compound & space group & functional & Fröhlich scattering fraction for holes in the impurity-free crystal at 600 K [%] & ratio of the maximum p-type power factor along the best axis to the worst-axis power factor at the same carrier concentration (AMSET, 600 K) & p-type PF_max (AMSET, best axis, 600 K) [μW/(cm K²)] & p-type conductivity at p = 10¹⁹ cm⁻³ and 600 K (AMSET) [S/cm] & AMSET-calculated mobility at 600 K for a hole concentration of 10¹⁹ cm⁻³ [cm2/V·s] \\
\hline
rock-salt SrSe & Fm-3m & AMSET without the carriers' screening of phonons (r2SCAN's bands fitted to HSE06's, with spin-orbit coupling) & 98 & 1.0 & 4.0 & 9 & 6 \\
K$_2$PtSe$_2$ & Immm, orthorhombic & AMSET without the carriers' screening of phonons (r2SCAN's bands fitted to HSE06's, with spin-orbit coupling) & 95 & 41.2 & 29.0 & 3 & 2 \\
ZnInSbTe & R3m & AMSET without the carriers' screening of phonons (r2SCAN's bands fitted to HSE06's, with spin-orbit coupling) & 89 & 2.5 & 16.4 & 140 & 88 \\
CuGaSnSe$_4$ & I$\bar{4}$, tetragonal & AMSET without the carriers' screening of phonons (r2SCAN's bands fitted to HSE06's, with spin-orbit coupling) & 94 & 1.0 & 19.9 & 27 & 17 \\
CuGaTeS & Cc, monoclinic & AMSET without the carriers' screening of phonons (r2SCAN's bands fitted to HSE06's, with spin-orbit coupling) & 94 & 1.4 & 24.4 & 50 & 31 \\
Cu$_2$InGaS$_4$ & I$\bar{4}$2m, tetragonal & AMSET without the carriers' screening of phonons (r2SCAN's bands fitted to HSE06's, with spin-orbit coupling) & 96 & 1.2 & 27.2 & 21 & 13 \\
RaTa8O14 & Pbam & AMSET without the carriers' screening of phonons (r2SCAN's bands fitted to HSE06's, with spin-orbit coupling) & 87 & 2.5 & 1.9 & 1 & 1 \\
MgCdSn$_2$P$_4$ & I$\bar{4}$, tetragonal & AMSET without the carriers' screening of phonons (r2SCAN's bands fitted to HSE06's, with spin-orbit coupling) & 89 & 1.0 & 35.2 & 46 & 29 \\